crystal; symmetry; system; theory; remark; result
gaseous WHF3; -; name: trifluorohydridotungsten; ωB97M-V//ωB97X-D3(BJ); "not checked against measurements; a ground state's spin is unsure"; "adiabatic electron affinity 1.48 eV; anion vertical detachment energy 2.57 eV"
the gas-phase dissociation LuMe → Lu + CH3; -; -; r2SCAN-D4//ωB97X-D3(BJ); "not checked against measurements; an atom's spin-orbit lowering may be too small"; bond dissociation energy at 0 K 2.92 eV
low-density amorphous InGaZnO4 (5.53 g/cm³); -; Zn atom (bonded to 3 O at 1.87 to 2.04 Å), non-defective cell, melt-quench realization 8; r2SCAN with semicore states; "such values missed their lab check; a learned potential made the glass; the sign means little, as η is near 1"; quadrupole coupling C_Q of ⁶⁷Zn 48.0 MHz
Ni2Si; Pnma, No. 62; randomly distributed Ni vacancies, c = 12.0/100 per lattice site, or 18% relative to Ni sites only, static ions, directional average; LDA + Kubo-Greenwood on PBEsol geometries; not checked against measurements; "residual resistivity 77.6 μΩ cm; residual resistivity per defect concentration 6.5 μΩ cm per % of sites"
amorphous In-Ga-Zn oxide (In:Ga:Zn = 1:1:4); -; "Zn atom (bonded to 4 O; 3.75 Å from the defect) at interstitial H (charge -1; as H on metal; nearest metals Ga at 1.5 Å, Ga at 2.3 Å, Zn at 2.5 Å, Zn at 3.0 Å and Ga at 3.1 Å)"; r2SCAN; "such values missed their lab check; a learned potential made the glass; usually not the lowest form at this charge"; "quadrupole coupling C_Q of ⁶⁷Zn 13.0 MHz; field-gradient asymmetry η 0.26"
tetragonal (P42/nmc) Hf0.5Zr0.5O2 with Al on 6.25% of the cation sites and W on 3.12% of the cation sites; -; stress-free, one quasi-random Zr15Hf14Al2WO64 cell; r2SCAN+rVV10; the tetragonal cell is distorted, and is tetragonal only on average; "mean Bader charge of Al 2.59 e; mean Bader charge of Hf 2.74 e; mean Bader charge of Zr 2.69 e; mean Bader charge of W 3.15 e; mean Bader charge of O -1.36 e"
Sr in place of Pb at the head-to-tail 90° domain wall on (101) in tetragonal PbTiO3; -; charge 0, defect at (0, 0, 0) of the non-polar parent's cell, one defect per 89 Å² of wall; PBEsol on r2SCAN+rVV10 geometries; not checked against measurements; "binding energy to the wall (positive if they attract) 0.024 eV; size of its energy difference between the two domains 0.000 eV"
bare silicon (001) surface with a 2×1 reconstruction; -; band of the Si-H stretch of SiH bonded to three Si (one mode per cell) at the reacting site after the step Ge2H6(g) → Ge2H5* + H* (at neighbouring atoms of two dimers in one row (bare Si and bare Si)), cell covering 2.4 square nanometres; r2SCAN+rVV10; "not checked against measurements; this method's intensities are noisy on Si and Ge, and weak ones by twofold or more; the product may have lower forms"; infrared intensity (per cell, field normal to the surface) 10 km/mol
bare (111) face of Pt; -; one impact of a neutral 6.8 eV Xe atom, at peak projectile force in an impact at 45° to the surface normal on a slab at 0 K, incoming line at perpendicular distances of 0.44 and 1.89 Å from two uppermost Pt atoms; r2SCAN molecular dynamics; one trajectory, not a mean; "force on the projectile 9.7 eV/Å; distance from the projectile to the nearest Pt atom 2.21 Å; depth of the projectile (below the host's highest atom, negative above it) -1.82 Å; kinetic energy of the projectile 3.01 eV"
gaseous tetrahydrofuran (THF); -; "C atom (bonded to 2 H and 2 C; one of 2 alike), isolated molecule"; r2SCAN+rVV10; -; "bond length C-H 1.09 Å; shortest bond length C-C 1.52 Å; longest bond length C-C 1.53 Å"
hydroxylated α-quartz SiO2(0001) (9.7 geminal silanols/nm²); -; etch step (*O)2SiF2 + NH3(g) → (*O)SiF2(NH2) + *OH (NH3 breaking the Si-O back bond), computational cell spanning 1.44 nm² in the surface plane; HSE06-D3(BJ)//r2SCAN+rVV10 with a CCSD(T) cluster correction; "r2SCAN+rVV10 missed its lab check on barriers; a higher saddle may lie on the way"; "activation barrier (from the adsorbed state) 1.86 eV; transition-state energy (relative to the separated reactants) 1.08 eV; reverse barrier 0.41 eV"
a Si dangling bond (backed by three Si) near the interface of HfSiO4 on Si(001); -; 0.5 Å into the Si from interface 2, the lower (001) face of Si against HfSiO4, total charge 0, reaction: Si• + H2 → Si-H + H; LC-ωPBE; "one path at one site in one model; the released atom ends up bonded, not free; an end point may not be fully relaxed; the same calculation in HSE06 missed its lab check"; "energy of the initial state relative to the neutral dangling bond alone and H2 in the gas 0.14 eV; reaction energy from separated reactants to separated products 0.95 eV"
amorphous oxide with a metal composition of In:Ga:Zn = 10:1:1; -; "In atom (bonded to 5 O; 3.08 Å from the defect) at an O vacancy (charge 0; the missing O was bonded to 3 In; nearest metals In at 1.7 Å, In at 2.1 Å, In at 2.1 Å, In at 3.1 Å and In at 3.6 Å)"; r2SCAN; "not checked against measurements; a learned potential made the glass; with the core hole its sign may differ"; "initial-state In 1s binding-energy shift (relative to its element's mean in the defect-free film) 0.31 eV; initial-state In 1s binding-energy shift (relative to the same atom without the defect) 0.13 eV"
amorphous HfO2 with 6.7 OH/nm²; -; "reaction O-H* + HfCp2Cl2 → O-Hf(C5H5)Cl2* + CpH (HfCp2Cl2 = dichlorobis(cyclopentadienyl)hafnium) at a full inhibitor layer of (dimethylamino)trimethylsilane (bound by SiMe3(NMe2) + H* → SiC3H9* + C2H7N; 2.5 per nm²), less one molecule per cell,, cell footprint 1.19 nm²"; ωB97M-V//r2SCAN+rVV10; "not checked against measurements; one patch of a glass that a learned potential made; other bonds change too"; "reaction energy (from the separated reactants to the adsorbed products) -0.16 eV; reaction energy (from the separated reactants to the separated products) -0.46 eV"
gas-phase reaction CH3CH2CH2N(CH3)CH3 → HN(CH3)2 + CH3CHCH2; -; -; ωB97M(2)//PBE0-D3(BJ); not checked against measurements; reaction enthalpy at 298 K 78.9 kJ/mol
polar orthorhombic ZrO2 (space group 29) with cation-site In at 6.25% and compensating O vacancies on 1.56% of the O sublattice; -; fully relaxed, single Zr30In2O63 SQS; r2SCAN+rVV10; -; "volume per cation site 34.05 Å³; mean polar displacement of the anions from their fluorite sites 0.267 Å"
gas-phase dissociation MoCp(CO)(NO) → Mo(CO)(NO) + Cp; -; -; r2SCAN-D4//ωB97X-D3(BJ); "not checked against measurements; the double hybrid and the other functionals disagree; a ground state's spin is unsure"; bond dissociation energy at 0 K 4.31 eV
amorphous Ta2O5 with 4.7 OH/nm²; -; "reaction [C4H12NSi]* + Ru(tmm)(CO)3 → [C4H12NSi]Ru(tmm)(CO)2* + CO (Ru(tmm)(CO)3 = tricarbonyl(trimethylenemethane)ruthenium) at a full inhibitor layer of bis(dimethylamino)dimethylsilane (bound by SiMe2(NMe2)2 + H* → SiC4H12N* + C2H7N; 3.1 per nm²), less one molecule per cell,, cell footprint 1.27 nm²"; r2SCAN+rVV10; "an unconfirmed saddle; one patch of a glass that a learned potential made; the slab has a lower form"; "Bader charge of the reacting N atom at the transition state -1.46 e; Bader charge of the reacting Ru atom at the transition state 0.88 e; Bader charge of the reacting C atom at the transition state 1.10 e"
gas-phase reaction Mo(OEt)5 → MoH(OEt)4 + MeCHO; -; -; transition-state theory on r2SCAN-D4//PBE0-D3(BJ); "not checked against measurements; the saddle lies below the separated products"; "log10 of the high-pressure rate constant in s⁻¹ (200 °C) -6.2; log10 of the high-pressure rate constant in s⁻¹ (300 °C) -2.7; log10 of the high-pressure rate constant in s⁻¹ (400 °C) -0.3"
freestanding monolayer 2H-WSe2 with O2 at the Se site; -; -; rev-vdW-DF2; -; most stable charge with Fermi level in mid gap 0.00 e
Cu2O(100) with 5.6 bridging OH per nm² (a model of copper's native oxide); -; "MoCl5 adsorbed on a full inhibitor layer of aniline (bound by aniline + OH* → C6H6N* + H2O; 4.2 per nm²), 1.43 nm² cell, gas at 10 Pa"; transition-state theory on r2SCAN+rVV10; "not checked against measurements; the adsorbed precursor is ionized, so this holds only at about one per cell; with estimated vibrations"; log10 of the equilibrium fractional coverage by the intact molecule, ignoring reactions (400 °C) -6.2
initially bare Cu(100), after adsorbing 11.8 Br per nm²; -; 1.01 nm² cell; r2SCAN+rVV10; a rebuilt layer, which a real surface needn't reach; "mean Bader charge before the modification (lifted surface Cu bonded to 3 Br of the added atoms) -0.02 e; mean Bader charge after the modification (lifted surface Cu bonded to 3 Br of the added atoms) 0.60 e; mean length of the intact back bonds to Cu before the modification (lifted surface Cu bonded to 3 Br of the added atoms) 2.517 Å; mean length of the intact back bonds to Cu after the modification (lifted surface Cu bonded to 3 Br of the added atoms) 2.550 Å"
single gas-phase pair of neutral Be and Ni atoms; -; lowest electronic state identified; scalar-relativistic r2SCAN; -; "highest occupied orbital energy (0.1 Å apart) -4.24 eV; highest occupied orbital energy (0.125 Å apart) -4.19 eV; highest occupied orbital energy (0.15 Å apart) -4.13 eV; highest occupied orbital energy (0.2 Å apart) -3.97 eV; highest occupied orbital energy (0.25 Å apart) -3.82 eV; highest occupied orbital energy (0.3 Å apart) -3.73 eV"
Sb6 cluster adsorbed on graphene; -; lowest-energy isomer identified, without surface reaction; r2SCAN+rVV10; this method missed its lab check; "binding energy per atom against isolated adatoms (positive if bound) 2.16 eV; energy to detach one atom as an isolated adatom 2.66 eV; binding energy per atom against free atoms (positive if bound) 2.33 eV; energy to split into adsorbed clusters of 4 and 2 atoms 1.27 eV; energy to split into adsorbed clusters of 3 and 3 atoms 2.64 eV"
Ta(NH2)F2 adsorbed on the nitrogen-terminated (10-11) face of epsilon-phase TaN; -; -; r2SCAN+rVV10//rev-vdW-DF2; the same calculation in rev-vdW-DF2 missed its lab check; formation energy (against Ta(s), HF(g), NH3(g) and H2(g)) -5.81 eV
amorphous indium-zinc oxide (2:1 In:Zn); -; "In atom (with a share of the trapped electrons; neighbours O at 2.14, 2.16, 2.20 and 2.42 Å; nearest metal In at 2.80 Å; 2.84 Å from the defect) at interstitial H (charge -1; as a hydroxyl; nearest metals In at 2.5 Å, In at 2.8 Å, In at 2.8 Å, In at 3.1 Å and In at 3.4 Å)"; LAK ΔSCF on r2SCAN geometries; "not checked against measurements; a learned potential made the glass; metals trap two of the electrons, and in HSE06 such forms are almost never as stable as charge +1; includes a lasting rearrangement of the glass; without the cell's charged background, about 0.2 eV higher per unit of positive charge"; core-level In 3d binding-energy shift (relative to its element's mean in the defect-free film) -0.46 eV
clean Si-Co-Si trilayer-terminated CoSi2(111); -; "surface Si atom (bonded to 3 Co and 3 Si, and to Co of the adsorbate; 0.1 Å above the adsorbate-free surface's top heavy atom) beside reacted Co2(CO)8 (split into 2 × C4CoO4 (on Co and Si)), adsorbed at a surface density of 0.91 × 10¹⁴ per cm²"; RPBE ΔSCF on r2SCAN+rVV10 geometries; "its lab check passed, but had no case like this; other products may be lower"; "core-level Si 2p3/2 binding energy (from the Fermi level, calibrated to one measured line) 99.20 eV; core-level Si 2p3/2 binding-energy shift (relative to the substrate's own line) -0.29 eV"
(011)-twinned MnP-type NiSi with Si replaced by Cl at the twin boundary; -; solute coverage 1.51 atoms/nm²; r2SCAN; not checked against measurements; segregation energy from the same sort of site in bulk NiSi (negative if bound) (most stable site) -0.37 eV
cleavage of the In–O bond by HBr in water for the In(OH)2(H2O)-OIn(OH)2(H2O) cluster model of In2O3; -; via initial addition of the incoming ligand to the metal, 1 M etchant as a preformed complex, 3 added explicit waters; LC-ωPBE-D3(BJ)/SMD//B3LYP-D4; "this method missed its lab check; includes the metal's uptake of water; the metal may hold too few waters; forms with a further bridge, which can be much lower, were left out"; "Gibbs energy of the reactant complex relative to the separated reactants (25 °C) -81.1 kJ/mol; Gibbs energy of the first transition state relative to the separated reactants (In-Br forms, 25 °C) -74.0 kJ/mol; Gibbs energy of the second transition state relative to the separated reactants (In-O breaks, 25 °C) -82.1 kJ/mol; Gibbs energy of the product complex relative to the separated reactants (25 °C) -90.1 kJ/mol"
polar orthorhombic ZrO2 containing Ge on 6.25% of cation sites and uncompensated V_O on 1.56% of O sites; -; fully relaxed, single Zr30Ge2O63 SQS; PBEsol; not checked against measurements; "Hill bulk modulus 188 GPa; Hill shear modulus 90 GPa"
amorphous oxide with a metal composition of In:Ga:Zn = 5:1:6; -; "Zn atom (bonded to 5 O; to 4 O without the defect; 2.95 Å from the defect) at an O vacancy holding one H (charge +1; as H on metal; the missing O was bonded to 2 In and 2 Zn; nearest metals Zn at 2.0 Å, In at 2.3 Å, Zn at 2.4 Å, In at 2.5 Å and Zn at 2.9 Å)"; HSE06 on r2SCAN geometries; "such values missed their lab check; a learned potential made the glass"; quadrupole coupling C_Q of ⁶⁷Zn 15.2 MHz
Dy2O3; Ia-3; Ca on Dy's site, on the 8a site with 6 O neighbours at a mean 2.28 Å; DD-RSH-CAM; "a lower state may be missing; this method missed its lab check on levels"; emission width at 300 K (electron capture at charge 0) 0.70 eV